| Compound | Symmetry | System | Functional | Remark | Result |
|---|---|---|---|---|---|
| polar orthorhombic (Pca21) Hf0.5Zr0.5O2 with Sc on 12.5% of the cation sites and Ta on 12.5% of the cation sites | - | no applied stress, one SQS realization with cell contents Hf12Zr12Sc4Ta4O64 | r2SCAN+rVV10 | - | mean static permittivity (at fixed strain) 23.6; static permittivity along the long axis a (at fixed strain) 20.8; static permittivity along b (at fixed strain) 25.6; static permittivity along the polar axis c (at fixed strain) 24.5 |
| Mg and Hf co-doped wurtzite GaN (16.7% and 16.7% of cation sites, respectively) | - | σ = 0, Ga32Mg8Hf8N48 SQS (one configuration), homogeneous P reversal, wurtzite → h-BN-like → inverted wurtzite | r2SCAN+rVV10 | - | volume per cation site (at the transition state) 23.25 Å³; c/a ratio (at the transition state) 1.333; theoretical band gap (at the transition state) 1.83 eV |
| Zn(C2H5)(dmap) adsorbed on Cu(111) | - | dmap: 1-dimethylamino-2-propoxide | detailed balance with unit sticking on optB88-vdW//rev-vdW-DF2 | the same calculation in rev-vdW-DF2 missed its lab check on binding energies | log10 of the desorption rate constant in s⁻¹ (200 °C) 0.5; log10 of the desorption rate constant in s⁻¹ (300 °C) 3.5; log10 of the desorption rate constant in s⁻¹ (400 °C) 5.6 |
| the gas-phase dissociative ionization e⁻ + Si(O)MeF → SiOF + CH3⁺ + 2 e⁻ | - | - | r2SCAN-D4//ωB97X-D3(BJ) | not checked against measurements | thermochemical threshold energy at 0 K 13.64 eV |
| formation of the FeCl(CO)⁻ product ion from gas-phase FeCl(CO)2⁻ by CO loss | - | - | ωB97M-V//ωB97X-D3(BJ) | not checked against measurements; unsure, as CCSD(T) disagrees; spin-contaminated | dissociation energy at 0 K 1.15 eV |
| NiAl | Pm-3m | interstitial S, under 1 bar of S2, if no compound forms | r²SCAN | not checked against measurements | log10 of the solubility in S atoms per host atom (100 °C) -53.7; log10 of the solubility in S atoms per host atom (400 °C) -31.6; log10 of the solubility in S atoms per host atom (800 °C) -21.3 |
| tetragonal SnP | - | after r2SCAN structural relaxation | HSE | - | mean Fermi velocity 15.3 ×10⁵ m/s |
| CH3NCH2* → CH2NCH2* + H* on Al/Co-terminated CoAl(110) | - | - | RPBE//rev-vdW-DF2 | not checked against measurements | reaction energy (each species adsorbed separately) 0.04 eV |
| bare (100)-oriented silicon surface with asymmetric dimers in a primitive (2×2) pattern | - | reacted NF3 (split into N (on Si) and 3 × F (on Si)), areal coverage of 0.85 per square nanometer | r2SCAN on r2SCAN+rVV10 geometries | other products may be lower | shift of the vacuum level by the adsorbate (relative to the adsorbate-free surface) 0.36 eV |
| a-InGaZnO4 obtained at a quenching rate of 270 K ps⁻¹ | - | O atom (neighbours In at 2.12 Å (which has 4 O), In at 2.18 Å (5 O), In at 2.27 Å (5 O); 2.49 Å from the defect) with the most spin in its sphere at an O vacancy (charge +1; the missing O was bonded to 3 In and 1 Ga; nearest metals In at 1.5 Å, In at 2.1 Å, In at 2.4 Å, Ga at 2.8 Å and In at 3.6 Å) | r²SCAN | a learned potential made the glass; this form is never the stable one in HSE06 | net s spin on the atom (in its PAW sphere) 0.011 electrons; net p spin on the atom (in its PAW sphere) 0.150 electrons |
| zinc-blende BN | - | Y atom occupying a B lattice site (YB), charge-neutral | r2SCAN + T-matrix and Boltzmann transport | this method missed its lab check | threshold defect concentration (lowering the lattice thermal conductivity at 300 K by 10%) 2.5e+18 cm⁻³; threshold defect concentration (lowering the lattice thermal conductivity at 300 K by 50%) 4.1e+19 cm⁻³ |
| the gas-phase dissociative ionization e⁻ + SnH3(NCO) → SnH3⁺ + NCO + 2 e⁻ | - | - | PBE0-D3(BJ)//ωB97X-D3(BJ) | not checked against measurements | thermochemical threshold energy at 0 K 11.46 eV |
| β-Si3N4 | P63/m | P on N's site, charge -1, spin 1/2, on the N site with 3 Si at a mean 1.74 Å, about C1 symmetry, nucleus: Si with 4 N at 1.73 to 1.75 Å, 3.16 Å from the atom with the most spin | r2SCAN on HSE06 geometries | this charge is never the stable one | net spin on the atom (in its Voronoi cell) 0.023 electrons |
| Al(acetylacetonate)Cl2/IrAl(110) (Al/Ir-terminated) | - | acac: acetylacetonate | RPBE//rev-vdW-DF2 | the same calculation in rev-vdW-DF2 missed its lab check; some starts fell apart, so it may be short-lived | adsorption energy (negative if bound) 0.53 eV; formation energy (against Al(s), CH4(g), H2O(g), HCl(g) and H2(g)) 2.77 eV |
| second intermediate in the aqueous cleavage of the Si-O bond of Si(OH)2F-OSiH3 (a cluster model of SiO2) by water (helped by H3PO4) | - | 3 further explicit waters, etchant at 1 mol/L, associative path; at this point: adduct | ωB97M-V/SMD//B3LYP-D4 | - | Si-O Wiberg bond order (bond to the leaving group) 0.52; intrinsic atomic orbital charge on the central Si 1.91 e; intrinsic atomic orbital charge on the leaving O -1.00 e |
| tetragonal GeO2 | - | Si atom occupying a Ge lattice site (SiGe), ground-state configuration in each charge state | HSE | not checked against measurements | change in formation energy at a hydrostatic volume change of -1.5% (charge 0) -110 meV; change in formation energy at a hydrostatic volume change of +1.5% (charge 0) 104 meV; change in formation energy at -2% biaxial strain in the (001) plane (charge 0) -158 meV; change in formation energy at +2% biaxial strain in the (001) plane (charge 0) 116 meV; change in formation energy at -1% strain under uniaxial stress along [100] (charge 0) -18 meV; change in formation energy at +1% strain under uniaxial stress along [100] (charge 0) 19 meV |
| the gas-phase reaction Ta(SiMe3)Cl4 → TaCl4 + SiMe3 | - | - | CCSD(T)//PBE0-D3(BJ) | not checked against measurements | bond dissociation enthalpy at 298 K 205.4 kJ/mol |
| Cu at the metal/ceramic-type coincidence boundary joining Rh(111) to the Si-terminated (111) face of 3C-SiC | - | ground-state solute site, one solute per 0.75 nm² of interface, lattice-matched at 4:3 surface cells with a 30° twist, SiC strained by 0.7% and 0.7% | r²SCAN | an idealized interface, with no sites tried inside the SiC | shortest Cu-Rh distance from the solute 2.62 Å; shortest Cu-C distance from the solute 2.78 Å; shortest Cu-Si distance from the solute 2.86 Å; Bader charge of the Cu solute 0.24 e; Hirshfeld magnetic moment of the Cu solute 0.00 μB; Voronoi volume of the Cu solute 14.0 Å³ |
| the aqueous cleavage of the Si-O bond of Si(OH)3-OSiH3 (a cluster model of SiO2) by F⁻ | - | 2 further explicit waters, etchant at 1 mol/L, associative path | DLPNO-CCSD(T)/CBS//B3LYP-D4 plus ωB97M-V/SMD solvation | this method missed its lab check | Gibbs energy of the reactant complex relative to the separated reactants (25 °C) -1.4 kJ/mol; Gibbs energy of the first transition state relative to the separated reactants (Si-F forms, 25 °C) 23.5 kJ/mol; Gibbs energy of the intermediate relative to the separated reactants (adduct, 25 °C) 7.1 kJ/mol; Gibbs energy of the second transition state relative to the separated reactants (Si-O breaks, 25 °C) 41.6 kJ/mol; Gibbs energy of the product complex relative to the separated reactants (25 °C) 13.5 kJ/mol |
| a Ge vacancy near the interface of pseudomorphic Si0.5Ge0.5 on Si(001) | - | 2.1 Å into the Si0.5Ge0.5 from interface 1, at a site bonded to 2 Ge + 2 Si | HSE | one site in one model; this method missed its lab check | transition level above valence band of Si (-1/-2) 0.96 eV; transition level below conduction band of Si (-1/-2) 0.17 eV |
| gaseous AlMe(SiH3) | - | name: methyl(silyl)aluminium | ωB97M-V//ωB97X-D3(BJ) | - | change in the cation's energy on relaxing from the neutral's geometry -0.87 eV; change in the anion's energy on relaxing from the neutral's geometry -0.44 eV |
| unsupported 8-cation-layer (111) slab cleaved from ferroelectric o-Hf0.5Zr0.5O2 (Pca21) | - | polar axis c, Hf and Zr in alternate planes, in-plane lattice relaxed, with areas as cut, bare | LDA on r2SCAN+rVV10 geometries | not checked against measurements | energy of the crystal that it was cut from relative to the bulk monoclinic (P21/c) phase 43.3 meV per cation; vacuum level at the polarization's positive face minus that at its negative face -3.01 eV |
| cleavage of CCCCC* into CCC* and C2* on MnP-type RhSi(011) terminated by Si (axis convention b < a < c) | - | - | RPBE//rev-vdW-DF2 | not checked against measurements | reaction energy (each species adsorbed separately) 0.84 eV |
| gaseous RhMe(CO)2 | - | name: dicarbonyl(methyl)rhodium | ωB97M-V//ωB97X-D3(BJ) | - | root-mean-square radius of the extra electron's orbital in the relaxed anion 1.9 Å |
| gas-phase dissociative electron attachment e⁻ + NiF(acac) → NiF + acac⁻ | - | acac: acetylacetonato | PBE0-D3(BJ)//ωB97X-D3(BJ) | not checked against measurements | thermochemical threshold energy at 0 K 1.67 eV |
| hydroxylated α-Al2O3(1-102), with 4.1 terminal OH and 4.1 bridging OH per nm² | - | recoil ejection of OH from the surface, kick along the outward normal to the group OH as a whole, which has 1 O-Al bond to the surface and whose O lies 0.75 Å below the highest atom, 1.22 nm² cell at 0 K, one trajectory after a recoil of 6.946 eV | r2SCAN molecular dynamics | - | rise of the OH (at 6.26 fs) 0.54 Å; rise of the OH (at 13.44 fs) 1.06 Å; rise of the OH (at 21.89 fs) 1.57 Å; rise of the OH (at 30.89 fs) 2.03 Å; rise of the OH (at 42.89 fs) 2.54 Å |
| substitutional N on the O site in amorphous In-Zn-O (In:Zn = 5:1) | - | at the oxygen site whose three bonds to indium measured 2.06, 2.13 and 2.24 Å before defect formation | r²SCAN | a learned potential made the glass; not checked against measurements, and a related check on crystals missed; a single hole may be bound too weakly; one site in one model; includes a lasting rearrangement of the glass; in a larger cell the conduction band may take its electrons | effective correlation energy U 0.11 eV |
| a-SiO2 slab with 4.1 surface OH per nm² | - | reaction OH* + AcOH → OAc* + H2O (AcOH = acetic acid), 1.45 nm² surface unit cell, gas-phase pressure of 10 Pa | transition-state theory on optB88-vdW//r2SCAN+rVV10 | r2SCAN+rVV10 missed its lab check on sticking probabilities; one patch of a glass that a learned potential made; the slab has a lower form | log10 of the net rate per site in s⁻¹, ignoring competing reactions (150 °C) -0.9; log10 of the net rate per site in s⁻¹, ignoring competing reactions (250 °C) -0.9; log10 of the net rate per site in s⁻¹, ignoring competing reactions (350 °C) -0.9; log10 of the net rate per site in s⁻¹, ignoring competing reactions (450 °C) -1.0 |
| Σ25 (534)[11-2] symmetric tilt grain boundary in bcc Nb | - | - | PBEsol + Landauer transport | the same calculation in r2SCAN missed its lab check; may depend on the cell's size; the boundary changed form in its last relaxation | specific resistance 0.575 fΩ m²; mean electron reflection probability 52.1 %; Landauer conductance per area 0.9055 ×10¹⁵ S/m² |
| clean tungsten (110) surface | - | reaction [C2H5O]* + Hf(OtBu)4 → OtBu* + [C2H5O]Hf(OtBu)3 (Hf(OtBu)4 = tetrakis(tert-butoxo)hafnium) at a full inhibitor layer of ethanol (bound by EtOH → C2H5O* + ½ H2; 6.7 per nm²), 1.48 nm² surface unit cell, gas-phase pressure of 10 Pa | transition-state theory on rev-vdW-DF2//r2SCAN+rVV10 | not checked against measurements; from a constrained structure, not a true saddle; the final products' energy is unknown; with estimated vibrations | log10 of the net rate per site in s⁻¹, ignoring competing reactions (150 °C) -64.6; log10 of the net rate per site in s⁻¹, ignoring competing reactions (250 °C) -53.7; log10 of the net rate per site in s⁻¹, ignoring competing reactions (350 °C) -46.2 |
| Σ5 (310)[001] symmetric tilt grain boundary in rock-salt TiC | - | - | r²SCAN | not checked against measurements | work of separation to the crystal's plain, relaxed faces 2.47 J/m²; work of cleaving the perfect crystal on the boundary's planes 5.18 J/m² |
| gaseous Mo(CO)2(N2) | - | name: dicarbonyl(dinitrogen)molybdenum | B2GP-PLYP-D3(BJ)//ωB97X-D3(BJ) | not checked against measurements | vertical electron affinity 1.17 eV; adiabatic electron affinity 1.27 eV; anion vertical detachment energy 1.25 eV |